Computed values

MgCd2S3(100) surface (Cmc21), 18.4 Å thick film
functional: r²SCAN+D3(BJ)
theoretical band gap: 2.61 eV

Mo2Sn3Te10 (C2/m)
functional: hybrid DFT (HSE06)
theoretical band gap: 0.00 eV

VSnS4(110) surface (Imma), 9.8 Å thick film
functional: PBEsol+DMFT
theoretical band gap: 0.00 eV

TiTaSn, slab cut parallel to the (001) plane, about 7 Å thick, with lead in place of the outermost tin
functional: DFT (LDA)
theoretical band gap: 0.00 eV

Fr3K2AgSbP (R3m)
functional: hybrid DFT (HSE06)
theoretical band gap: 1.27 eV

Y2Co2In (P4/mbm)
functional: HISS
remark: doubtful: it relaxed to a cell whose proportions differ from the given one's by over 8%
theoretical band gap: 0.00 eV

V4AuSiC2 (P-6m2)
functional: hybrid DFT (HSE06)
theoretical band gap: 0.00 eV

MnN(110) surface (I4/m), 10.5 Å thick film
functional: DFT (r2SCAN)
theoretical band gap: 0.00 eV

Hf2Zr2CN(100) surface (Cmmm), 7.5 Å thick film
functional: hybrid DFT (HSE06)
theoretical band gap: 0.00 eV

HfAu4Ga(100) surface (Cmmm), 9.8 Å thick film
functional: hybrid DFT (HSE06)
theoretical band gap: 0.00 eV

rutile (TiO2)
functional: DFT (LDA)
theoretical band gap: 1.73 eV
observed: band gap = 3.0 eV (rutile, direct)

Na2PdCl6 (R-3), sheet, 4 layers
functional: HSE06+D3
remark: doubtful: the cell may not be fully relaxed
theoretical band gap: 2.87 eV

InBi, slab cut parallel to the (010) plane, around 8 Å in thickness, indices relative to the ordered structure's axes, outermost In exchanged for Al
functional: DFT (PBEsol)
theoretical band gap: 0.00 eV

AgCuAu2Sn2(010) surface (Cmme), 19.9 Å thick film
functional: r²SCAN+D3(BJ)+SOC
theoretical band gap: 0.00 eV

La4Y4Sc (I4/mmm), (001) surface, 10.1 Å film
functional: hybrid DFT (HSE06)
theoretical band gap: 0.00 eV

ordered As2S1.5Te1.5 (Cm)
functional: HSE06@PBE
theoretical band gap: 0.76 eV

Ta5Rh(010) surface (Cmmm), 6.8 Å thick film
functional: r²SCAN+SOC
theoretical band gap: 0.00 eV

TiNb5W2Co4 (I4/mmm)
functional: PBEsol+SOC
theoretical band gap: 0.00 eV

ZnGaSnSb3 (Imm2), (010) surface, 8.9 Å film
functional: hybrid DFT (HSE06)
theoretical band gap: 0.47 eV

chalcopyrite AgInSe2 (I-42d), (110) surface, 8.6 Å film
functional: DFT (r2SCAN)
theoretical band gap: 1.43 eV
observed: bulk AgInSe2 (chalcopyrite, I-42d): band gap = 1.24 eV

PbTe (P63/mmc), (11-20) surface, 13.5 Å film
functional: HISS
theoretical band gap: 1.05 eV
observed: bulk PbTe (rock-salt, Fm-3m): band gap = 0.3 eV

In2S2Se (R-3m), sheet, 1 layer
functional: DFT (PBEsol)
theoretical band gap: 0.65 eV

La5AgZn4, slab cut parallel to the (110) plane, about 8 Å thick, with lithium in place of the outermost silver
functional: hybrid DFT (HSE06)
theoretical band gap: 0.00 eV

FrCdI3 (C2/m)
functional: DFT (r2SCAN)
theoretical band gap: 3.25 eV